Calculated properties

formula, symmetry, case, theory, volume per atom [Å3/atom]
rhombohedral Bi2Sn3Sb6, R3m, external pressure of 2 GPa, r2SCAN meta-GGA, 29.7
SrTi2HfO6, P4/mmm, at 6 GPa, DFT-LDA, 10.8
monoclinic NaSnH, P2_1/m, -, BEEF-vdW, 22.6
tetragonal HfCrIr6, P4/mmm, -, DFT (PBEsol), 14.3